Calculated properties

* Cu(110) on a Tl2PtCl6(110) substrate, fit 3: r²SCAN+rVV10 shortest distance across 2.34 Å, interface dipole -0.931 eV
* I-4 ZnAl2Se4(100) on Pm-3m SrTiO3(100): r²SCAN+rVV10 work of separation 0.283 J/m², shortest distance across 3.19 Å, interface dipole 0.457 eV
* AuZn(110) on a SrS(100) substrate, fit 2: r²SCAN+rVV10 shortest distance across 2.45 Å, interface dipole 1.74 eV
* Pm-3n Mo3Ga(110) on R-3c AlF3(10-14), fit 2: r²SCAN+rVV10 (remark: this method failed a lab check: work of separation) work of separation 0.920 J/m²
* Cu3VSe4(110)/CuInSe2(110) heterostructure: r²SCAN+rVV10 with HSE06 band edges valence offset (film less substrate) 0.266 eV, conduction offset (film less substrate) 1.22 eV
* TaP(103) on a CaF2(111) substrate: r²SCAN+rVV10 shortest distance across 2.07 Å, interface dipole 1.35 eV
* Rh2P(110) on a Cu3TaSe4(110) substrate: r²SCAN+rVV10 (remark: this method failed a lab check: work of separation) work of separation 1.18 J/m²
* SnSe2 on PtSeS: r²SCAN+rVV10 binding energy 14.0 meV/Å², spacing 3.36 Å, interface dipole -0.133 eV
* Ba4As2O(001)/Sr2B2O5(001) heterostructure: r²SCAN+rVV10 with HSE06 band edges valence offset (film less substrate) 3.28 eV, conduction offset (film less substrate) -1.76 eV
* Lu3Si5/Cd2SeTe(001) metal-semiconductor junction: r2SCAN interface energy -0.393 J/m²
* AlP0.6875As0.3125/AlP heterostructure, pseudomorphic on AlP(001): HSE06+SOC electron barrier from the first layer into the second -0.0217 eV, hole barrier from the first layer into the second 0.281 eV, calculated first layer's gap 1.99 eV, calculated second layer's gap 2.25 eV
* Fm-3m Al(111) on P63/m Ba4Ta2O9(0001): r²SCAN+rVV10 shortest distance across 3.55 Å, interface dipole 0.631 eV